With r²SCAN+rVV10, we obtain for zinc blende AlN with In on 33.3% of the cation sites (stress-free, one quasi-random Al32In16N48 cell) a volume per cation site of 23.77 Å³.

With r²SCAN+rVV10, we obtain for polar orthorhombic (Pca21) Hf0.5Zr0.5O2 with Gd on 12.5% of the cation sites and Nb on 12.5% of the cation sites (stress-free, one quasi-random Hf12Zr12Gd4Nb4O64 cell, uniform polarization reversal with the polar and spacer layers swapping roles) (remark: 4f levels left out) a volume per cation site (at the transition state) of 34.30 Å³ and a theoretical band gap (at the transition state) of 3.6 eV.

With r²SCAN+rVV10, we obtain for layered hexagonal (held flat) AlN with B on 16.7% of the cation sites (clamped to the wurtzite phase's (0001) plane at +2% biaxial strain, one quasi-random Al40B8N48 cell) a volume per cation site of 18.95 Å³, a c/a ratio of 1.500 and a mean in-plane stress (positive if tensile) of -6.6 GPa.

With r²SCAN+rVV10, we obtain for HfO2, tetragonal, S.G. P42/nmc, 12.5% of cation sites occupied by Ce (stress-free, one quasi-random Hf28Ce4O64 cell) (remark: the tetragonal cell is distorted, and is tetragonal only on average) a volume per cation site of 34.00 Å³.